Calculated properties

| Formula | Case | Method | Remark | ⁶⁷Zn NQCC (C_Q) [MHz] | Quadrupole asymmetry parameter η |
|---|---|---|---|---|---|
| InGaZnO4 in the amorphous state | Zn atom (bonded to 4 O; 3.22 Å from the defect) at interstitial H (charge -1; as a hydroxyl; nearest metals Ga at 2.5 Å, Ga at 2.7 Å, In at 2.8 Å, Ga at 3.2 Å and Zn at 3.2 Å) | r²SCAN | such values missed their lab check; a learned potential made the glass; it may ionize in a larger cell; metals trap two of the electrons, and in HSE06 such forms are almost never as stable as charge +1; includes a lasting rearrangement of the glass | 34.9 | 0.74 |